First-principles data

Task: estimate the rev-vdW-DF2//r2SCAN+rVV10 result for Si2H6 on (2×1) Si0.5Ge0.5(100) with the dimer dangling bonds saturated by hydrogen, one H per dimer atom (coverage 0.82 per nm², intact) (remark: not checked against measurements; one random arrangement of the alloy).
Answer: E_slab+ads − E_slab − E_ads,free -0.35 eV

Task: estimate the r2SCAN+rVV10 result for SiMe4 adsorbed on bare rutile TiO2(110) (coverage 0.87 per nm², intact) (remark: not checked against measurements; depends on the slab's thickness).
Answer: E_slab+ads − E_slab − E_ads,free -0.81 eV

Task: estimate the RPBE//rev-vdW-DF2 result for AlCl adsorbed on Ni(111) (remark: the same calculation in rev-vdW-DF2 missed its lab check).
Answer: chemisorption or physisorption energy (negative if bound) -2.49 eV and formation energy with Al(s), HCl(g) and H2(g) as reference states -2.16 eV

Q: What does RPBE-D3//r2SCAN+rVV10 give for the HfI4 molecule adsorbed on an amorphous Si2N2O surface bearing 1.7 NH2, 3.4 OH and 3.4 NH per square nanometer (coverage 0.85 per nm², intact) (remark: not checked against measurements; one small patch, and a learned potential made the glass; the surface is metastable, as it has a lower form; a bond of the surface opens)?
A: The E_slab+ads − E_slab − E_ads,free is -1.45 eV.

Q: What does rev-vdW-DF2//r2SCAN+rVV10 give for HF on the 2×1 Si(100) surface, each dimer half NH2- and half H-terminated, with the NH2 ends all on one side of the row (coverage 0.85 per nm², intact) (remark: not checked against measurements)?
A: The E_slab+ads − E_slab − E_ads,free is -0.76 eV.

Q: What does vdW-DF2 give for MeNH2 adsorbed on bare Ir(111) (coverage 0.98 per nm², intact) (remark: the same calculation in r2SCAN+rVV10 missed its lab check)?
A: The E_slab+ads − E_slab − E_ads,free is -1.11 eV.

Q: What does HSE06-D3//r2SCAN+rVV10 give for CH4* on diamond(100)-2×1 with singly H-terminated dimer atoms (coverage 0.99 per nm², intact) (remark: not checked against measurements)?
A: The E_slab+ads − E_slab − E_ads,free is -0.12 eV.

Task: estimate the r2SCAN+rVV10//rev-vdW-DF2 result for H2(ad) on a Ru(0001) slab preloaded with 1.3 C5H4Et groups per nm² (1.59 nm² cell) (remark: the same calculation in rev-vdW-DF2 missed its lab check on clean surfaces; an adsorbed state may be short-lived).
Answer: chemisorption or physisorption energy (negative if bound) -0.66 eV

Task: estimate the rev-vdW-DF2//r2SCAN+rVV10 result for HNMe2 adsorbed on bare bixbyite Y2O3(111) (coverage 0.52 per nm², intact).
Answer: E_slab+ads − E_slab − E_ads,free -1.13 eV

Task: estimate the RPBE-D3//r2SCAN+rVV10 result for atomic Cl adsorbed on amorphous Al2O3 with 7.2 F per nm² (coverage 0.90 per nm²) (remark: not checked against measurements; one small patch, and a learned potential made the glass; the surface is metastable, as it has a lower form; a bond of the surface opens).
Answer: E_slab+ads − E_slab − E_ads,free -0.92 eV and ΔE_ads relative to ½ Cl2(g) 0.37 eV

Q: What does rev-vdW-DF2 give for distorted cubic TaN(100), bare, with adsorbed O2 (coverage 0.65 per nm², intact) (remark: the same calculation in r2SCAN+rVV10 missed its lab check; the thin slab distorts; the surface is metastable, as it has a lower form; at best metastable, as a reacted form is lower in r2SCAN+rVV10)?
A: The E_slab+ads − E_slab − E_ads,free is -3.92 eV.

Q: What does HSE06-D3//r2SCAN+rVV10 give for adsorbed TaF5 on a fluorinated monoclinic HfO2 (-111) surface carrying 18.3 F atoms per nm² (coverage 0.76 per nm², intact) (remark: not checked against measurements; counts from the monomer, though the vapour can be largely dimers; the surface is metastable, as it has a lower form; a bond of the surface opens)?
A: The E_slab+ads − E_slab − E_ads,free is -1.41 eV.

Q: What does rev-vdW-DF2 give for RuO4 adsorbate on a bare β-Mo2N(001) slab (coverage 0.69 per nm², intact) (remark: the same calculation in r2SCAN+rVV10 missed its lab check; partly dissociated, with a bond stretched by over 18%; the surface is metastable, as it has a lower form)?
A: The E_slab+ads − E_slab − E_ads,free is -8.50 eV.

Q: What does ωB97M-V//r2SCAN+rVV10 give for benzene adsorbed on bare α-MoO3(010) (coverage 0.77 per nm², intact)?
A: The E_slab+ads − E_slab − E_ads,free is -0.30 eV.

Q: What does rev-vdW-DF2 give for HCHO on Co/Si-terminated CoSi2(110) (remark: this method missed its lab check)?
A: The chemisorption or physisorption energy (negative if bound) is -1.95 eV and the formation energy relative to CH4(g), H2O(g) and H2(g) is 0.39 eV.

Task: estimate the vdW-DF2 result for CO2 on unpassivated, bare W(110) (coverage 0.88 per nm², intact) (remark: the same calculation in r2SCAN+rVV10 missed its lab check; at best metastable, as a reacted form is lower in r2SCAN+rVV10).
Answer: E_slab+ads − E_slab − E_ads,free -0.94 eV